Computed values

At the r2SCAN-D4//ωB97X-D3(BJ) level, the gas-phase dissociation SnH3(OiPr) → SnH2(OiPr) + H (remark: not checked against measurements) shows a bond dissociation energy at 0 K of 2.97 eV.
According to ωB97M-V//ωB97X-D3(BJ), the gas-phase dissociation ZrMeF2 → ZrMeF + F (remark: not checked against measurements; a ground state's spin is unsure) has a bond dissociation energy at 0 K of 6.98 eV.
At the B2GP-PLYP-D3(BJ)//ωB97X-D3(BJ) level, the SnCl + I channel of gas-phase SnClI dissociation (remark: not checked against measurements) shows a bond dissociation energy at 0 K of 2.77 eV.
According to PBE0-D3(BJ)//ωB97X-D3(BJ), the gas-phase dissociation Hguan → CH3CHNC(N(CH3)2)NHCH(CH3)2 + CH3 (parent molecule: N,N'-diisopropyl-N'',N''-dimethylguanidine) (remark: not checked against measurements) has a bond dissociation energy at 0 K of 3.06 eV.
At the B2GP-PLYP-D3(BJ)//ωB97X-D3(BJ) level, the gas-phase dissociation Mo(NtBu)2(NMe2) → Mo(NtBu)2 + NMe2 (remark: not checked against measurements; a ground state's spin is unsure) shows a bond dissociation energy at 0 K of 3.84 eV.
According to r2SCAN-D4//ωB97X-D3(BJ), the gas-phase dissociation IrO2H2 → IrO2H + H (remark: not checked against measurements) has a bond dissociation energy at 0 K of 2.03 eV.
According to ωB97M-V//ωB97X-D3(BJ), cleavage of the Ni(CO)<sub>2</sub>–H<sub>2</sub>O bond in gas-phase Ni(CO)<sub>2</sub>(OH<sub>2</sub>) (remark: not checked against measurements) has a bond dissociation energy at 0 K of 0.49 eV.
According to ωB97M-V//ωB97X-D3(BJ), the reaction OsS(g) → Os(g) + S(g) (remark: not checked against measurements; includes a large, rough spin-orbit shift) has a bond dissociation energy at 0 K of 3.86 eV.